First-principles data

We ran HSE06 on the lanthanum platinum telluride La2PtTe (R-3m) (remark: without LO-TO splitting) and found that its ω_max(Γ) is 142 cm-1. We ran PBEsol on PdPt5 (C2/m) and found that its electronic DOS in a window of about ±0.2 eV centered on the Fermi energy is 1.764 states/eV per atom. We ran r²SCAN on the hafnium titanium carbide Hf2Ti2C3 (I4/mmm) and found that its volume is 13.0 Å³/atom. When Li2SnSe3 (Imm2) is calculated with HSE06 (remark: without LO-TO splitting), the ω_max(Γ) is 350 cm-1. We ran PBEsol on LaN2OTa (Ima2) and found that its electron effective mass m* is 0.37 m_e. We ran SG4 on the calcium lead hafnium oxide CaPbHf2O6 (Imm2) and found that its volume is 13.2 Å³/atom. We ran HSE06 on half-Heusler NaZnSb (F-43m) and found that its calculated smallest direct gap is 0.686 eV and its orientationally averaged effective hole mass (harmonic average) is 0.093 m_e. When ScInS3 (P21/m) is calculated with HSE06, the calculated Eg is 2.71 eV.